First-principles data

Task: estimate the RPBE ΔSCF on r2SCAN+rVV10 geometries result for a surface Rh atom (bonded to 9 Rh, and to Cl of the adsorbate; level with the adsorbate-free surface's top heavy atom; one of 4 alike) beside intact adsorbed WOCl4 on Rh(111) (clean surface) (θ = 1.01 nm⁻²) (remark: its lab check passed, but had no case like this; partly dissociated, with a bond stretched by over 18%; at best metastable, as a reacted form is lower).
Answer: binding energy of the Rh 3d5/2 photoemission line (zero at the Fermi level, calibrated using one measured line) 306.84 eV and Rh 3d5/2 CLS relative to the substrate component -0.38 eV